DFT results

According to vdW-DF2, a Sn<sub>C</sub> center (site 1 of 6) in Nb<sub>2</sub>WSi<sub>3</sub>C<sub>6</sub> (space group P3m1) (1 in 24) has a DOS within ~0.4 eV of E<sub>F</sub> of 0.340 states/eV per atom.

According to HSE06, a neutral Y-on-Ni antisite in YNiP (space group P63/mmc) (36-atom cell) (remark: doubtful: the average over energy may be far from the value at the Fermi level itself, and can even change the other way) has a DOS within ~0.4 eV of E<sub>F</sub> of 0.353 states/eV per atom.

According to r²SCAN, a neutral Cu<sub>Pt</sub> center (site 1 of 4) in Y<sub>3</sub>Pt<sub>8</sub>Cu (space group Cm) (36-atom cell) has a DOS within ~0.4 eV of E<sub>F</sub> of 0.519 states/eV per atom.

According to optPBE-vdW, Sn<sub>3</sub>Ge<sub>6</sub>Si (space group Cm) has a DOS within ~0.4 eV of E<sub>F</sub> of 0.076 states/eV per atom.

At the PBEsol level, a neutral v<sub>Ge</sub> center (site 2 of 5) in Si<sub>8</sub>Ge<sub>5</sub>Sn<sub>3</sub> (space group P1) (32-atom cell) shows a DOS within ~0.4 eV of E<sub>F</sub> of 0.197 states/eV per atom.

According to BLYP, a neutral Sr vacancy (14-fold site) in Sr3CaZn2 (space group P4/mmm) (24-atom cell) has a DOS within ~0.4 eV of E<sub>F</sub> of 0.905 states/eV per atom.

At the r²SCAN level, a neutral Hf<sub>Mg</sub> center in MgHfFe<sub>4</sub> (space group F-43m) (24-atom cell) shows a DOS within ~0.4 eV of E<sub>F</sub> of 0.675 states/eV per atom, a spin polarisation near the Fermi level of -38.11 %, a M<sub>tot</sub> per cell of 30.96 μB and a largest on-site spin moment of 2.390 μB.

According to r²SCAN+rVV10+SOC, a Sb<sub>Si</sub> center (next to 2 Ag and 1 Si) in Y<sub>3</sub>Ag<sub>2</sub>Si<sub>4</sub> (space group C2/m) (1 in 12) has a DOS within ~0.4 eV of E<sub>F</sub> of 0.343 states/eV per atom.

At the HSE06 level, DyY<sub>2</sub>PdIn<sub>5</sub> (space group Amm2) shows a DOS within ~0.4 eV of E<sub>F</sub> of 0.251 states/eV per atom, a spin polarisation near the Fermi level of 2.54 % and a largest on-site spin moment of 5.100 μB.

According to r²SCAN, a neutral Ti<sub>Zr</sub> center (site 2 of 2) in Zr<sub>3</sub>Ti<sub>2</sub>N<sub>5</sub> (space group I4/mmm) (50-atom cell) has a DOS within ~0.4 eV of E<sub>F</sub> of 0.407 states/eV per atom.

According to HSE06, a neutral Sn<sub>Zn</sub> center in La<sub>5</sub>Zn<sub>2</sub>Sn (space group I4/mcm) (32-atom cell) has a DOS within ~0.4 eV of E<sub>F</sub> of 0.860 states/eV per atom.

At the PBEsol level, a Lu<sub>Y</sub> center in Y<sub>3</sub>AuAl<sub>3</sub>Ge<sub>2</sub> (space group P31m) (1 in 9) shows a DOS within ~0.4 eV of E<sub>F</sub> of 0.450 states/eV per atom.